## O-site F dopant in amorphous InGaZnO (In/Ga/Zn = 10/1/1), at an O site originally bonded to Zn at 2.03 Å, In at 2.13 Å, In at 2.16 Å, In at 2.37 Å
HSE06 results
remark: a learned potential made the glass; not checked against measurements; one site in one model; one of its charges may have a lower form; includes a lasting rearrangement of the glass
(+1/−1) transition level below the conduction band: -0.75 eV

## interstitial O in amorphous In-Ga-Zn oxide (In:Ga:Zn = 3:2:1), at a site where it rests at charge 0 as a peroxide ion, with O bonded to Ga at 1.88 Å, In at 2.26 Å, and O bonded to In at 2.10 Å, In at 2.24 Å
r2SCAN results
remark: a learned potential made the glass; not checked against measurements, and a related check on crystals missed; the RPA puts such levels lower in energy; one site in one model
(0/−2) transition level below the conduction band: 0.77 eV

## a-Ga-Zn-O (Ga:Zn = 1:2) containing an O_i defect, at a site where it rests at charge 0 as a peroxide ion, with O bonded to Zn at 1.97 Å, Ga at 2.21 Å, Zn at 2.24 Å, and O bonded to Zn at 1.93 Å, Zn at 2.00 Å
DD-PBE0 results
remark: a learned potential made the glass; not checked against measurements, and a related check on crystals missed; a single hole may be bound too weakly; one site in one model; includes a lasting rearrangement of the glass; a lower form of another sort isn't counted
(−1/−2) double acceptor level below the conduction band: 2.78 eV
(−1/−2) double acceptor level above the valence band: 1.19 eV

## a-In-Ga-Zn-O (In:Ga:Zn = 1:3:2) containing an O_i defect, at a site where it rests at charge 0 as a peroxide ion, with O bonded to Ga at 1.88 Å, Zn at 2.05 Å, and O bonded to Zn at 2.13 Å, In at 2.21 Å
r2SCAN results
remark: a learned potential made the glass; not checked against measurements, and a related check on crystals missed; the RPA puts such levels lower in energy; one site in one model; includes a lasting rearrangement of the glass
(0/−2) transition level below the conduction band: 0.91 eV

## a-In-Ga-Zn-O (In:Ga:Zn = 2:3:1) containing an O_i defect, at a site where it rests at charge 0 as a peroxide ion, with O bonded to Ga at 2.09 Å, In at 2.26 Å, In at 2.42 Å, and O bonded to In at 2.18 Å, In at 2.28 Å
r2SCAN results
remark: a learned potential made the glass; not checked against measurements, and a related check on crystals missed; a single hole may be bound too weakly; one site in one model; includes a lasting rearrangement of the glass; a lower form of another sort isn't counted
(0/−1) acceptor level below the conduction band: 0.65 eV
(−1/−2) double acceptor level below the conduction band: 1.38 eV
(0/−1) acceptor level above the valence band: 1.05 eV
(−1/−2) double acceptor level above the valence band: 0.33 eV

## a-Ga-Zn-O (Ga:Zn = 1:1) containing an O_i defect, mean over sites
HSE06 (relaxed in HSE06) results
remark: a learned potential made the glass; not checked against measurements, and a related check on crystals missed
(0/−1) acceptor level below the conduction band: 1.15 eV
(−1/−2) double acceptor level below the conduction band: 1.77 eV
(0/−2) transition level above the valence band: 1.50 eV
(0/−1) acceptor level above the valence band: 1.81 eV
(−1/−2) double acceptor level above the valence band: 1.19 eV

## interstitial H in amorphous In-Ga-Sn-Zn oxide (In:Ga:Sn:Zn = 2:1:1:2), 145-atom sample no. 4
r2SCAN results
remark: a learned potential made the glass; not checked against measurements; the RPA puts such levels lower in energy; the trap may ionise in a larger cell
trap depth below EC of the (+1/-1) level, with the energetically preferred site taken for each charge: -1.10 eV

## H_O (one H on an O site) in amorphous In-Hf-Zn oxide with In:Hf:Zn = 3:1:2, mean over sites
HSE06 (relaxed in HSE06) results
remark: a learned potential made the glass; not checked against measurements; the RPA puts such levels lower in energy; some of its traps are shallow in r2SCAN, and may ionise in a larger cell; at some sites another trap is over 1 eV lower
(+1/−1) transition level below the conduction band: -0.39 eV
CTL (+1/-1) depth from the CBM, including any downhill hop at each charge: -0.52 eV

## a-Sn-Zn-O (Sn:Zn = 1:1) containing an H_i defect, 155-atom sample no. 3
HSE06 results
remark: a learned potential made the glass; not checked against measurements; the RPA puts such levels lower in energy
+1/-1 charge-state transition level measured downward from the CBM (each charge at its preferred site, non-hydride configurations excluded at -1): -1.11 eV
trap depth below EC of the (+1/-1) level, with the energetically preferred site taken for each charge: -0.32 eV

## interstitial O in amorphous InGaZnO4 of low density (5.53 g/cm³), at a site where it rests at charge 0 as a peroxide ion, with O bonded to Zn at 2.00 Å, In at 2.16 Å, and O bonded to Zn at 2.06 Å, Zn at 2.11 Å, In at 2.28 Å
r2SCAN results
remark: a learned potential made the glass; not checked against measurements, and a related check on crystals missed; a single hole may be bound too weakly; one site in one model; includes a lasting rearrangement of the glass
(−1/−2) double acceptor level below the conduction band: 1.05 eV
(−1/−2) double acceptor level above the valence band: 0.34 eV

## V_O in a-In-Ga-Zn-O (In:Ga:Zn = 3:1:1), mean over sites
HSE06 (relaxed in HSE06) results
remark: a learned potential made the glass; not checked against measurements; the RPA puts such levels lower in energy; some of its traps are shallow in r2SCAN, and may ionise in a larger cell; leaves out sites that trap nothing; at some sites another trap is over 1 eV lower
EC − ε(+2/0), both charge states at one site: -0.17 eV

## a-In-Ga-Zn-O (In:Ga:Zn = 5:1:3) containing an O_i defect, at a site where it rests at charge 0 as a peroxide ion, with O bonded to Zn at 2.03 Å, In at 2.18 Å, In at 2.65 Å, and O bonded to In at 2.10 Å, In at 2.16 Å
HSE06 (relaxed in HSE06) results
remark: a learned potential made the glass; not checked against measurements, and a related check on crystals missed; the RPA puts such levels lower in energy; one site in one model
(0/−2) transition level below the conduction band: 0.77 eV

## Cl-for-O substitution in amorphous In-Ga oxide with 1 In to every 5 Ga, mean over sites
HISS results
remark: a learned potential made the glass; not checked against measurements; some of its traps are shallow in r2SCAN, and may ionise in a larger cell
(+1/−1) transition level below the conduction band: -0.24 eV

## a-Ga-Zn-O (Ga:Zn = 5:1) containing an O_i defect, at a site where it rests at charge 0 as a peroxide ion, with O bonded to Ga at 1.98 Å, Zn at 2.02 Å, and O bonded to Ga at 1.89 Å, Zn at 2.06 Å
HSE06 (relaxed in HSE06) results
remark: a learned potential made the glass; not checked against measurements, and a related check on crystals missed; one site in one model
(−1/−2) double acceptor level below the conduction band: 2.01 eV
(−1/−2) double acceptor level above the valence band: 1.40 eV

## interstitial O2 molecule in a-InZnO with In:Zn = 1:5, at a site beside a void where it rests at charge 0 as a triplet O2 molecule, with O bonded to Zn at 2.33 Å, Zn at 2.38 Å, Zn at 2.41 Å, and O bonded to Zn at 2.23 Å, Zn at 2.45 Å
HISS results
remark: a learned potential made the glass; not checked against measurements, and a related check on crystals missed; one site in one model
(−1/−2) double acceptor level below the conduction band: 0.64 eV

## rhombohedral LN (R3c), Hf-for-Li substitution (Hf(Li))
HSE06 results
remark: spin-orbit coupling matters here, and is left out; less sure for a partly filled d or f shell; the host's gap is unsure
(+3/+2) triple donor level below the conduction band: 0.81 eV

## interstitial H in amorphous In-W oxide (In:W = 14:1), 156-atom sample no. 4
HISS results
remark: a learned potential made the glass; not checked against measurements
trap depth below EC of the (+1/-1) level, with the energetically preferred site taken for each charge: -0.38 eV

## cubic boron nitride, interstitial Mo (Mo(i))
HSE06 results
remark: a lower state may be missing; not converged with the cell's size; less sure for a partly filled d or f shell; the host's gap may be too narrow; this method missed its lab check
(0/−2) transition level below the conduction band: 0.35 eV

## an O vacancy in amorphous In2O3, 180-atom sample no. 2
r2SCAN results
remark: a learned potential made the glass; not checked against measurements; the RPA puts such levels lower in energy; the neutral vacancy may ionise in a larger cell
trap depth below EC of the (+2/0) level, with the energetically preferred site taken for each charge: -0.86 eV

## V_O in amorphous In-Zn-O (In:Zn = 5:1 at. ratio), mean over 7 sites with 3 In around the O site
HSE06 results
remark: a learned potential made the glass; not checked against measurements; the RPA puts such levels lower in energy; some of its traps are shallow in r2SCAN, and may ionise in a larger cell; leaves out sites that trap nothing; at some sites another trap is over 1 eV lower
EC − ε(+2/0), both charge states at one site: -0.12 eV

## a-In-Ga-O (In:Ga = 1:2) containing an O_i defect, at a site where it rests at charge 0 as a peroxide ion, with O bonded to Ga at 1.95 Å, In at 2.25 Å, and O bonded to Ga at 1.97 Å, In at 2.30 Å
r2SCAN results
remark: a learned potential made the glass; not checked against measurements, and a related check on crystals missed; a single hole may be bound too weakly; one site in one model; includes a lasting rearrangement of the glass; a lower form of another sort isn't counted
(0/−1) acceptor level below the conduction band: 0.69 eV
(0/−1) acceptor level above the valence band: 1.03 eV